First-principles data

Q: What does r2SCAN molecular dynamics give for the recoil ejection of H2O from the surface of HCl-modified a-InGaZnO₄ (6.0 HCl per nm² added to the bare surface) (kick along the outward normal to the group H2O as a whole, which has 1 O-Ga bond to the surface and whose O lies 1.87 Å below the highest atom, 1.16 nm² cell at 0 K) (remark: not checked against measurements; a learned potential made the glass)?
A: The outward translational energy of desorbed H₂O (estimated, 3.097 eV recoil) is 0.25 eV and the outward translational energy of desorbed H₂O (estimated, 4.13 eV recoil) is 1.27 eV.

Q: What does r2SCAN-D4//ωB97X-D3(BJ) give for the gas-phase dissociative electron attachment e⁻ + Fe(CO)3(thf) → Fe(CO)2(thf)⁻ + CO (thf: tetrahydrofuran) (remark: not checked against measurements; a ground state's spin is unsure)?
A: The Eth (thermochemical, 0 K) is 1.75 eV.

Task: estimate the binary-encounter-Bethe (BEB) theory on G0W0 levels//ωB97X-D3(BJ) result for gaseous GeH3(vinyl) (name: vinylgermane) (remark: not checked against measurements).
Answer: 12 eV total electron ionisation (EI) cross-section 0.285 Å², 15 eV total electron ionisation (EI) cross-section 1.64 Å², 20 eV total electron ionisation (EI) cross-section 4.05 Å², 30 eV total electron ionisation (EI) cross-section 7.40 Å², 50 eV total electron ionisation (EI) cross-section 9.69 Å² and 70 eV total electron ionisation (EI) cross-section 9.94 Å²

Q: What does ωB97X-D3(BJ) give for the reactant complex of the gas-phase protolysis Si(CH3)2(N(CH3)2)(OH) + H2O → Si(CH3)(N(CH3)2)(OH)2 + CH4 (singlet)?
A: The separation of the hydrogen and carbon atoms between which the reaction forms a bond is 3.31 Å and the H-C MBO (bond formed on reaction) is 0.00.